Computed values

Crystal & System & Method & Remark & Diagonal component of the surface stress tensor along the 5.90 Å cell edge (tension positive) [N/m] & Transverse surface stress (90° to the 5.90 Å cell axis, tensile > 0) [N/m] & Shear surface stress abs(f$_{12}$) (axis 1 along the 5.90 Å lattice vector) [N/m] \\
\hline
a free-standing (100) film of 6 cation layers cut from rutile (P42/mnm) TiO2 & 2×2 cell, with 8 H2O taken up on each face per 54 Å² cell & r2SCAN+rVV10 & not checked against measurements & 0.60 & -0.82 & 0.00 \\